{"compound": "third intermediate in the aqueous oxidation of the Ga-N bond of GaCl2(H2O)-NH2 (a cluster model of GaN) by Br2", "system": "3 further explicit waters, etchant at 1 mol/L, multistep oxidation; at this point: with the bond whole and a new group other than water on the metal after the oxidant has split", "method": "B3LYP-D4/C-PCM", "r(Ga–N_leaving) [Å]": 1.999, "Ga–Br distance to the incoming group [Å]": 2.343, "∠(new ligand–central atom–leaving group) [°]": 107}